Calculated properties

Within r²SCAN, a neutral Se vacancy in Ho3GaSe2 [Immm] (remark: 4f moments left out) is found to have a total magnetic moment change ΔM upon vacancy formation of 0.00 Bohr magnetons.